HSE06+rVV10 on r2SCAN+rVV10 geometries run on one iron atom on an unsupported, defect-free monolayer of 1T-HfS2 (remark: not checked against measurements; may not be converged) finished: through-plane migration barrier across the sheet from the landing site = 3.12 eV
rev-vdW-DF2 on r2SCAN+rVV10 geometries run on lone Cr atom on a free-standing graphene sheet with a 555777-type double vacancy (remark: not checked against measurements; assumes that the spin changes freely) finished: through-plane migration barrier across the sheet from the landing site = 2.82 eV
RPBE on r2SCAN+rVV10 geometries run on free-standing h-BN monolayer with one B vacancy and one Pd adatom, at 6% biaxial tensile strain (remark: not checked against measurements; leaving the opening costs more) finished: through-plane migration barrier across the sheet from the landing site = 0.73 eV
r2SCAN+rVV10 run on lone aluminum (Al) atom on free-standing monolayer hexagonal BN with a single B vacancy whose 3 surrounding atoms are O-substituted (remark: not checked against measurements) finished: through-plane migration barrier across the sheet from the landing site = 1.32 eV
HSE06+rVV10 on r2SCAN+rVV10 geometries run on one Mn atom on free-standing monolayer 1H-MoSe2 with one Se vacancy in the upper face (remark: not checked against measurements; assumes that the spin changes freely) finished: penetration barrier from above, relative to the landing site = 3.93 eV, out-of-plane diffusion barrier across the sheet from the bottom side, from the landing site = 1.95 eV
r2SCAN+rVV10 run on one Ti atom on free-standing pristine graphene, at 2% biaxial tension (remark: not checked against measurements; assumes that the spin changes freely) finished: through-plane migration barrier across the sheet from the landing site = 6.45 eV
r2SCAN+rVV10 run on single Cr atom on freestanding pristine monolayer 1H-MoSe2 (remark: not checked against measurements; assumes that the spin changes freely) finished: through-plane migration barrier across the sheet from the landing site = 1.87 eV
RPBE on r2SCAN+rVV10 geometries run on one zirconium atom on an unsupported, defect-free monolayer of 1T-PtSe2 (remark: not checked against measurements; a trap on the path costs more to leave; this method shows no barrier at that structure) finished: through-plane migration barrier across the sheet from the landing site = -0.01 eV
rev-vdW-DF2 run on single Cs atom on freestanding 1H-TaS2 monolayer with one S vacancy in the top S layer (remark: not checked against measurements) finished: penetration barrier from above, relative to the landing site = 8.37 eV, out-of-plane diffusion barrier across the sheet from the bottom side, from the landing site = 8.33 eV
RPBE on r2SCAN+rVV10 geometries run on one nickel atom on an unsupported, defect-free monolayer of 1T-PtS2 (remark: not checked against measurements; may not be converged) finished: through-plane migration barrier across the sheet from the landing site = 2.47 eV
r2SCAN+rVV10 run on one Mg atom on free-standing graphene with a divacancy (remark: not checked against measurements; a trap on the path costs more to leave; leaving the opening costs more) finished: through-plane migration barrier across the sheet from the landing site = 0.14 eV
HSE06+rVV10 on r2SCAN+rVV10 geometries run on one Na atom on unsupported 1T-PtSe2 monolayer with one missing Pt atom (remark: not checked against measurements) finished: penetration barrier from above, relative to the landing site = 1.20 eV, out-of-plane diffusion barrier across the sheet from the bottom side, from the landing site = 1.16 eV